Calculated properties

Calculations on Ti2RuCoSi2 [Pmn21, No. 31] with DFT-PBEsol (remark: without LO-TO splitting) yield an ω_max(Γ) of 451 cm-1.